First-principles data

PtRu (R-3m), neutral Pt vacancy defect (VPt), 32-atom cell, Pt-rich growth conditions / WC (remark: doubtful: it includes the strain energy of another functional's geometry) / defect formation enthalpy ΔH_f: 1.81 eV
Ca2HfZrSb4 (P2/m), neutral Hf-on-Zr antisite, 32-atom cell, from the pure elements / r2SCAN / defect formation enthalpy ΔH_f: 0.35 eV
F2MnO6S2 (P-3), neutral S vacancy defect (VS), 33-site supercell, all Δμ = 0 relative to the elemental phases / LDA (remark: doubtful: it includes the strain energy of another functional's geometry) / defect formation enthalpy ΔH_f: 8.41 eV
Nb7Ta (I4/mmm), neutral Ta vacancy defect (VTa), 32-atom cell, Ta-rich growth conditions / r²SCAN+rVV10+SOC / defect formation enthalpy ΔH_f: 3.09 eV
LaPd6Sc (P4/mmm), neutral Pd vacancy defect (VPd) (next to 8 Pd and 4 Sc), 32-site supercell, all Δμ = 0 relative to the elemental phases / PET-MAD-S 1.6 (machine-learned potential) / defect formation enthalpy ΔH_f: 2.00 eV
TiRuGe (Pnma), neutral Ru vacancy, 24-atom cell, from the pure elements / r2SCAN / defect formation enthalpy ΔH_f: 1.69 eV
Pb6Se3Sn2Te5 (Amm2), neutral Te vacancy defect (VTe) (site 4 of 4), 32-site supercell, all Δμ = 0 relative to the elemental phases / r2SCAN / defect formation enthalpy ΔH_f: 2.17 eV
MoN3Zr2 (C2/m), neutral N vacancy defect (VN) (site 2 of 4), 36-site supercell, all Δμ = 0 relative to the elemental phases / PBEsol / defect formation enthalpy ΔH_f: 2.73 eV